{"compound": "loss of one H atom from adsorbed BH3 to the Mo(110) surface, leaving BH2* and H*, at a bromine precoverage of 6.2 atoms per nm²", "system": "cell cross-section 1.12 nm^2", "method": "harmonic transition-state theory on RPBE//rev-vdW-DF2", "remark": "any barrier to entering the layer is left out", "log10 of the reaction probability per collision from the gas (300 °C, if the layer doesn't block it)": 0.0}